Simulation summary

At the rev-vdW-DF2 level, the band of the torsion of OH bonded to Si (the 3rd highest in wavenumber of 3 such; one mode per cell) at the reacting site after the step Si-O-H* + HfCl4 → Si-O-HfCl3* + HCl (earlier: SiCl4 binds at O-H and loses Cl as HCl, then H2O replaces the grafted group's Cl with OH, releasing HCl (three times)) on α-cristobalite SiO2(101) surface with 4.9 single silanol groups per nm² (in-plane cell area of 1.6 nm²) (remark: not checked against measurements; the product may have lower forms; less sure, as it couples to atoms that were held) shows an infrared intensity I⊥ (per cell, field perpendicular to the surface plane) of 22 km/mol.

At the HSE06 on r2SCAN geometries level, a Zn atom (bonded to 4 O; 3.58 Å from the defect) at an O vacancy holding one H (charge +1; as H on metal; the missing O was bonded to 2 In and 2 Zn; nearest metals Zn at 1.9 Å, In at 2.2 Å, In at 2.4 Å, Zn at 2.7 Å and Zn at 3.6 Å) in amorphous InZnO_x (In/Zn = 1/5) (remark: such values missed their lab check; a learned potential made the glass) shows an electric quadrupole interaction constant C_Q(⁶⁷Zn) of 15.9 MHz.

According to r2SCAN, interstitial O in W2C (space group P-31m) (under 1 bar each of H2O and H2, if no compound forms) (remark: not checked against measurements) has a common logarithm of the equilibrium O-to-host atom ratio in solid solution at 100 °C of -27.0, a common logarithm of the equilibrium O-to-host atom ratio in solid solution at 400 °C of -16.1 and a common logarithm of the equilibrium O-to-host atom ratio in solid solution at 800 °C of -10.8.

According to B3LYP-D4/C-PCM, the first transition state in the aqueous cleavage of the Zr-O bond of Zr(OH)3-OZr(OH)3 (a cluster model of ZrO2) by oxalic acid (3 further explicit waters, etchant at 1 mol/L, a path on which the metal first binds the new group; at this point: Zr-O forms) has a length of the Zr–O bond to the leaving group of 2.122 Å, an imaginary-mode frequency νi (magnitude) of 97 1/cm, a length of the partially formed Zr-O bond of 3.152 Å and an attack angle relative to the bond to the leaving group of 74 degrees.

According to binary-encounter-Bethe (BEB) theory on G0W0 levels//ωB97X-D3(BJ), gaseous SnH2 (name: tin dihydride) (remark: not checked against measurements) has a 70 eV total electron ionisation (EI) cross-section of 5.67 Å², a 100 eV total electron ionisation (EI) cross-section of 5.03 Å², a 200 eV total electron ionisation (EI) cross-section of 3.50 Å², a 500 eV total electron ionisation (EI) cross-section of 1.86 Å² and a 1000 eV total electron ionisation (EI) cross-section of 1.08 Å².

According to r2SCAN ΔSCF on HSE06 geometries, an added F atom (bonded to 1 Si at 1.68 Å, 1 Hf at 2.35 Å and 1 Zr at 2.37 Å; 0.2 Å into the orthorhombic Hf0.5Zr0.5O2 from the interface) at an O vacancy with added 2 F (charge +2; 0.3 Å into the orthorhombic Hf0.5Zr0.5O2 from the interface) in a stack of interface model of orthorhombic Hf0.5Zr0.5O2(100) on a-SiO2 (remark: atoms' shifts narrowly missed their lab check; one small model of the interface; the alloy is an ordered stand-in; the defect has rebonded away from its first site) has a core-level F 1s binding energy (from the valence band maximum of orthorhombic Hf0.5Zr0.5O2, calibrated to one measured line) of 686.16 eV.

According to HSE06-D3(BJ)//r2SCAN+rVV10 with a CCSD(T) cluster correction, the reaction GeH3(g) + H* → GeH4(g) (abstraction by a radical) at a surface Ge atom on Ge(001)-2x1:H (A = 2.56 nm² per surface cell) (remark: r2SCAN+rVV10 missed its lab check on barriers; no saddle was found; the barrier from the intact adsorbed state is unknown) has a maximum uphill energy along the full pathway through desorption, from any state to any later one of 0.31 eV.

According to r2SCAN ΔSCF on r2SCAN+rVV10 geometries, a C atom (bonded to H, O and C, and to Co of the surface) of intact adsorbed butanal on bare (0001)-oriented cobalt surface (surface concentration Γ = 1.19 nm⁻²) (remark: not checked against measurements) has a core-level C 1s binding-energy shift (relative to C bonded to H, O and C in gaseous butanal, after adding the adsorbate-free surface's work function) of -4.01 eV, an initial-state part of the C 1s shift (relative to C bonded to H, O and C in gaseous butanal, after adding the adsorbate-free surface's work function) of 0.52 eV and a final-state (screening) part of the C 1s shift (relative to C bonded to H, O and C in gaseous butanal, after adding the adsorbate-free surface's work function) of -4.53 eV.

At the rev-vdW-DF2 level, a bilayer of α-In2Se3-type Al2Se3 (fourfold side down) on α-In2Se3-type Al2Se3 (fourfold side up) in AcBbA CbBaC stacking (stacking sequence read from the bottom up, capital letters denote anions) (remark: not checked against measurements) shows an interlayer shear frequency ωS in the rigid-layer model of 13.8 1/cm and an interlayer breathing mode of rigid layers of 25.6 1/cm.

According to harmonic transition-state theory on r2SCAN+rVV10//rev-vdW-DF2, the reaction Mo(CH2CHCH2)Cp(CO)2* → Mo(cyclo[CCHCHCHCH])(CH2CHCH2)(CO)2* + H* on Mo(321) precovered with 6.6 CO per nm² (in-plane cell area 1.67 nm²) (remark: the same calculation in rev-vdW-DF2 missed its lab check on clean surfaces' barriers; an adsorbate's ring lies on the surface, and has nearly left its metal; the barrier may be far too high, as the path may not begin at the reactant's lowest pose; the barrier may be too low, as DFT didn't follow the whole path; may be too fast, as any rise to the separated fragments isn't counted) has a log10(k1/s⁻¹), forward step, T = 200 °C of -1.8, a log10(k1/s⁻¹), forward step, T = 300 °C of 1.0 and a log10(k1/s⁻¹), forward step, T = 400 °C of 3.0.

At the PBEsol ΔSCF on r2SCAN+rVV10 geometries level, a Cd atom (in CH3Cd; bonded to C, and to 3 Cu of the surface) of reacted CdMe2 (split into CH3Cd (on Cu) and CH3 (on Cu)) on bare (111)-oriented copper surface (surface concentration Γ = 1.14 nm⁻²) (remark: not checked against measurements; other products may be lower) shows a core-level Cd 3d5/2 binding-energy shift (relative to Cd bonded to 2 C in gaseous CdMe2, after adding the adsorbate-free surface's work function) of -2.18 eV.

At the r2SCAN on r2SCAN+rVV10 geometries level, 2H-phase MoTe2 (P63/mmc) with 4.17% V-for-Mo substitution (dopant concentration 5.4×10²⁰ cm⁻³) (periodically doped bulk layered solid, neutral dopants, cell held at the pristine r2SCAN+rVV10 size and shape, no spin-orbit interaction) (remark: not checked against measurements; the sampled k-points may miss some valleys) shows a Fermi level position below the valence band maximum of the undoped host at the same hole concentration with a jellium background of 0.138 eV.

According to r2SCAN ΔSCF on r2SCAN+rVV10 geometries, a C atom (in C5HF6O2; bonded to H and 2 C) of reacted hexafluoroacetylacetone (enol) (split into C5HF6O2 (on Ga and N) and H (on N)) on bare GaN(10-10) (coverage 1.01 per nm²) (remark: its lab check passed, but had no case like this; other products may be lower) has a C 1s core ionization energy (relative to the vacuum level of the surface with no adsorbate, calibrated using one experimental peak) of 289.37 eV.

According to rev-vdW-DF2, a parallel bilayer of GaSe-type AlSe on SnS2 sliding from AbC AbbA to AbC BccB stacking (atomic planes listed from the bottom, A/B/C for anions, layers strained to share one in-plane unit cell) (remark: not checked against measurements) has an in-plane lattice parameter a of 3.716 Å, a Δ(V_vac,top − V_vac,bottom) of -20.5 mV and a 2D switchable OOP polarization (half the absolute change in dipole moment per area) of 0.091 pC/m.

At the HSE06 level, H-adatom-decorated Y_W in isolated 1L 2H-WS2 (remark: the same atoms are lower as another defect; such sites, shapes and spins missed their lab check) shows a Bader charge on Y (q = -2) of 1.71 e, a nearest-neighbour H–S distance in charge state -2 of 1.41 Å and a Bader charge on H (q = -2) of 0.03 e.

According to r2SCAN with HSE06 band edges, interstitial Au in ferroelectric LiNbO3 (space group R3c) (remark: a further charge may be stable; a lower state may be missing; the guest may have taken a host atom's site) has a highest stable defect charge state of 5 e and a lowest stable defect charge state of 1 e.